First-principles data

initially bare GaAs(110), then modified (added Cl: 1.5 per nm²), recoil ejection of GaCl from the surface, kick along the outward normal to the group GaCl as a whole, which has 3 Ga-As bonds to the surface and whose Ga lies 1.79 Å below the highest atom, 1.35 nm² cell at 0 K, one trajectory after a recoil of 5.022 eV by r2SCAN molecular dynamics => PE gain (t = 292.51 fs) 3.92 eV
initially bare amorphous HfO$_{2}$ surface with O replaced by 2 F (0.8 per nm²), recoil ejection of Hf from the surface, outward kick perpendicular to the surface on the Hf atom (5 Hf-O plus 1 Hf-F surface bonds, 1.08 Å below the top atom), 1.19 nm² supercell at 0 K, one trajectory after 19.77 eV recoil by r2SCAN molecular dynamics (remark: a learned potential made the glass) => PE gain (t = 12.97 fs) 2.11 eV, PE gain (t = 23.71 fs) 4.16 eV, PE gain (t = 37.94 fs) 6.19 eV, PE gain (t = 51.05 fs) 6.74 eV, PE gain (t = 67.38 fs) 8.69 eV, PE gain (t = 84.94 fs) 11.15 eV
initially bare Si(111), with adatoms and rest atoms (2×2), then modified (added H: 2.6 per nm²), recoil ejection of SiH from the surface, individual trajectory after a 8.937 eV surface-normal kick toward the vacuum on SiH as a whole, linked to the slab by 3 Si–Si bonds, its Si located 2.86 Å below the uppermost atom, 1.54 nm² cell at 0 K by r2SCAN molecular dynamics => PE gain (t = 107.41 fs) 7.91 eV
oxygen-modified germanium (100) (starting surface: clean, p(2×2) asymmetric dimers, amount added: 0.8 atoms/nm²), recoil ejection of GeO from the surface, outward normal recoil on the GeO moiety as a whole, bridging ligands shared with neighbours included, surface coordination 2 Ge-Ge/1 O-Ge, Ge 0.07 Å down from the highest atom, 1.28 nm² surface cell, 0 K, 5.461 eV, one trajectory by r2SCAN molecular dynamics => PE gain (t = 15.89 fs) 1.02 eV, PE gain (t = 36.34 fs) 2.06 eV, PE gain (t = 63.34 fs) 2.71 eV, PE gain (t = 90.34 fs) 3.00 eV, PE gain (t = 117.34 fs) 3.48 eV, PE gain (t = 156.34 fs) 3.69 eV
pristine W(100), one impact of a neutral 25 eV He atom, θ = 0° from the surface normal, impact parameter b = 0.90 Å (W, top layer) and 1.31 Å (W, depth 1.5 Å), T$_{slab}$ = 0 K, depth = 0 at the topmost host atom, negative above by r2SCAN molecular dynamics (remark: one trajectory, not a mean) => PE gain (t = 311.8 fs) 13.64 eV
hydroxylated α-Al2O3(0001), with 15.3 bridging OH per nm², one impact of a neutral 25 eV Ar atom, incident along the normal, aimed at a point 0.1 Å from the highest Al atom, on a line that passes 1.63 Å from H 0.8 Å above the top and 1.67 Å from H 0.8 Å above the top, slab at 0 K, depths below the host's highest atom, negative above it by r2SCAN molecular dynamics (remark: the total energy wasn't well conserved; one trajectory, not a mean) => PE gain (t = 67.5 fs) 17.07 eV, PE gain (t = 88.5 fs) 10.72 eV, PE gain (t = 103.5 fs) 8.72 eV, PE gain (t = 117 fs) 8.01 eV, PE gain (t = 129 fs) 7.13 eV, PE gain (t = 141 fs) 7.93 eV
surface obtained by adding 7.6 S atoms per nm² to bare Mo(100), recoil ejection of MoS from the surface, outward normal recoil on the MoS moiety as a whole, bridging ligands shared with neighbours included, surface coordination 9 Mo-Mo/3 Mo-S/4 S-Mo, Mo 1.25 Å down from the highest atom, 0.79 nm² surface cell, 0 K, 10.25 eV, one trajectory by r2SCAN molecular dynamics => PE gain (t = 145.3 fs) 7.64 eV, PE gain (t = 181.69 fs) 7.79 eV, PE gain (t = 223.14 fs) 8.15 eV
α-quartz SiO$_{2}$(0001) (9.7 geminal Si–OH per nm²) modified with HF at 0.7 nm⁻², recoil ejection of SiF(OH) from the surface, 1.44 nm² cell, 0 K, one simulation of a 18.82 eV kick along the outward normal to the whole SiF(OH) unit, which is anchored by 2 Si-O bonds and whose Si sits 3.17 Å below the top atom by r2SCAN molecular dynamics (remark: may be off, as the trajectory didn't conserve energy well) => PE gain (t = 7.22 fs) 2.61 eV, PE gain (t = 14.74 fs) 5.82 eV, PE gain (t = 24.45 fs) 8.80 eV, PE gain (t = 38.94 fs) 11.76 eV, PE gain (t = 62.89 fs) 12.32 eV, PE gain (t = 95.36 fs) 13.31 eV
bare Cu(100), recoil ejection of Cu from the surface, kick 50° from the outward normal at a random open azimuth to the Cu atom, which has 8 Cu-Cu bonds to the surface and is outermost, 1.01 nm² cell at 0 K, one trajectory after a recoil of 8.799 eV by r2SCAN molecular dynamics (remark: may be off, as the trajectory didn't conserve energy well) => PE gain (t = 128.06 fs) 4.37 eV, PE gain (t = 164.03 fs) 4.78 eV
pristine TiN(100), one impact of a neutral 50 eV Ar atom, normal incidence, aim offset 0.1 Å from the highest Ti atom, miss distances 0.10 Å from Ti at 0.2 Å depth and 0.10 Å from N at 2.2 Å depth, slab 0 K, depth below the host's highest atom, negative above by r2SCAN molecular dynamics (remark: one trajectory, not a mean) => PE gain (t = 30.2 fs) 16.65 eV, PE gain (t = 46.9 fs) 22.65 eV, PE gain (t = 61.9 fs) 30.84 eV, PE gain (t = 75.8 fs) 29.60 eV, PE gain (t = 90.8 fs) 30.15 eV, PE gain (t = 106.1 fs) 27.65 eV